Simulation summary

trigonal PdPtBr₆ (No. 162)
functional: r2SCAN+rVV10
mean Bader basin volume (Pd): 16.7 Å³
mean Bader basin volume (Pt): 15.8 Å³
mean Bader basin volume (Br): 32.2 Å³

rhombohedral K₃Pa₃PuSe₈ (No. 166)
functional: r2SCAN+rVV10
states at the Fermi level per eV per atom of its element (Pa 6d): 0.56
states at the Fermi level per eV per atom of its element (Pa 5f): 1.31
states at the Fermi level per eV per atom of its element (Pu 6d): 0.27
states at the Fermi level per eV per atom of its element (Pu 5f): 1.19
states at the Fermi level per eV per atom of its element (Se 4p): 0.056

Au6In2Sb (P-3m1)
functional: r2SCAN
absorption of a small sphere in water (400 to 700 nm): 12 μm²/μm³
absorption of a small sphere in water (700 to 1350 nm): 2.9 μm²/μm³

orthorhombic ZnGa₄Al₅ (No. 47)
functional: r2SCAN
colour CIELAB (L*): 97
colour CIELAB (a*): 0.00
colour CIELAB (b*): 0.00
colour CIELAB (C*): 0.00

trigonal Ag₄Ga₂Al₃ (No. 156)
functional: r2SCAN
wavelength (dip in reflectance): 440 nm
reflectance (dip in reflectance): 78 %

orthorhombic CaIrGaAl₃ (No. 51)
functional: r2SCAN
states at the Fermi level: 0.25 per eV per atom

monoclinic NiGeS₃ (No. 12)
functional: r2SCAN+rVV10
formation energy: -0.41 eV/atom

Y6SiSe3S2 (C2/m)
functional: HSE06
theoretical band gap: 0.00 eV

orthorhombic SrLa₂Te₃ (No. 71)
functional: r2SCAN+rVV10
states at the Fermi level per eV per atom of its element (Sr 4d): 0.30
states at the Fermi level per eV per atom of its element (La 5d): 0.98
states at the Fermi level per eV per atom of its element (La 4f): 0.20
states at the Fermi level per eV per atom of its element (Te 5s): 0.003
states at the Fermi level per eV per atom of its element (Te 5p): 0.062

monoclinic CsKFe₂S₄ (No. 5)
functional: r2SCAN+rVV10
energy above hull: 14 meV/atom
cohesive energy: 4.03 eV/atom
density: 3.20 g/cm³

tetragonal Ni₆CuAl (No. 123)
functional: r2SCAN
site moments (Cu): 0.06 μB
site moments (Al): -0.03 μB

tetragonal Fe₂PdPt (No. 123)
functional: r2SCAN
volume: 13.8 Å³/atom